An O atom (bonded to 2 In and 2 Zn; to 3 In and 2 Zn without the defect; 2.54 Å from the defect) at an O vacancy holding one H (charge +1; as H on metal; the missing O was bonded to 1 In, 1 Ga and 1 Zn; nearest metals Ga at 1.8 Å, Zn at 1.9 Å, In at 2.3 Å, Ga at 3.2 Å and Ga at 3.5 Å) in amorphous In-Ga-Zn oxide (In:Ga:Zn = 3:2:1) was studied in r2SCAN meta-GGA (remark: not checked against measurements; a learned potential made the glass; without the cell's charged background, about 0.2 eV higher per unit of positive charge; with the core hole its sign may differ), where its O 1s XPS binding energy shift (initial-state approximation) referenced to the mean of all O sites in the defect-free film equals 0.22 eV and its O 1s binding energy shift without final-state effects, relative to the same atom in the absence of the defect equals 0.33 eV. An O atom (bonded to 1 In and 2 Ga; 2.44 Å from the defect) at an O vacancy (charge +2; the missing O was bonded to 1 In, 1 Ga and 1 Zn; nearest metals Zn at 1.8 Å, In at 2.3 Å, Ga at 2.5 Å, Ga at 3.5 Å and In at 4.0 Å) in low-density amorphous structure of InGaZnO₄ at 5.24 grams per cubic centimetre was studied in r2SCAN meta-GGA (remark: not checked against measurements; a learned potential made the glass; includes a lasting rearrangement of the glass; without the cell's charged background, about 0.2 eV higher per unit of positive charge; with the core hole its sign may differ), where its O 1s XPS binding energy shift (initial-state approximation) referenced to the mean of all O sites in the defect-free film equals 0.94 eV and its O 1s binding energy shift without final-state effects, relative to the same atom in the absence of the defect equals 0.89 eV.